[MACE-MPA-0 (machine-learned potential)] VTa2N3 (P-6): bulk modulus B_0 = 244 GPa
[SevenNet-0 (machine-learned potential)] AlCo2Nb (P4/mmm): bulk modulus B_0 = 223 GPa